compound	case	functional	remark	energy change on moving the solute from a substitutional site in bulk Mo to the most stable segregation site [eV]
bcc Mo Σ13 (510)[001] symmetric tilt grain boundary containing S	0.76 nm² per solute atom	DFT (PBEsol)	the same calculation in r2SCAN missed its lab check	-2.71